DFT results

PbGe (C2/m), at 2 GPa by LDA -> V/N 28.0 Å³/atom
SnAgBaNaTe₃S (P1) by LDA (remark: doubtful: it includes the strain energy of another functional's geometry) -> formation energy referenced to the I4̄ phases of NaBaAgSnS₄ and NaBaAgSnTe₄ 11.19 meV/atom